PtAl2 [Fm-3m], O trapped at a vacancy of Pt, O next to 3 Al
functional: DFT (r2SCAN)
remark: not checked against measurements; a lower, broken-up form of the interstitial isn't counted
binding energy E_b between the vacancy and the O interstitial (zero-point vibrations omitted, positive if binding is favourable): 2.42 eV
ZPE-corrected binding energy of interstitial oxygen to the vacancy (positive for attraction): 2.43 eV